NbW₄Mo₅ (101) (space group No. 123), 9.3 Å film
functional: DFT (r2SCAN)
mean distance to the closest neighbouring atom: 2.621 Å
separation of the film's two opposite outermost atomic planes: 8.359 Å
shortest interatomic distance: 2.548 Å

Lu₅Sn₃O (space group No. 69), neutral V_O, 36-atom cell, from the pure elements
functional: SevenNet-l3i5 (machine-learned potential)
formation energy: 6.27 eV